First-principles data

formula; symmetry; case; functional; remark; result
alpha-quartz SiO2; P3221; F on O's site next to interstitial H, net spin 1 μB at charge +1 and 0 μB at charge 0; r²SCAN; "one charge is never the lowest (negative U); from an extrapolated curve; such values missed their lab check"; Franck–Condon relaxation energy in charge state +1 after a vertical transition from charge state 0 1.98 eV
step SiH₃Cl* → SiH₃* + Cl* on Si-precovered CsCl-type RuSi(110) (Ru/Si termination, 14.4 Si nm⁻²); -; 0.97 nm² cell; RPBE//rev-vdW-DF2; the surface itself rearranges; activation barrier for the back reaction starting from separately adsorbed products 1.69 eV
W2C; P-31m; Au migration by the vacancy mechanism, on W's site, paired with a vacancy of W; PBEsol on r2SCAN geometries; the same calculation in r2SCAN missed its lab check; Q at fixed vacancy concentration 2.68 eV
tungstenite (WS₂); P6₃/mmc, No. 194; H-Cl pair (Hᵢ–Cl_S), 2H polytype, at the measured lattice, charge 0, Cs symmetry, local vibrational mode: the highest of 6, mainly a stretch of W-H; r²SCAN; -; "harmonic wavenumber ν̃ 2338 cm-1; harmonic frequency with the defect's H replaced by D 1658 cm-1"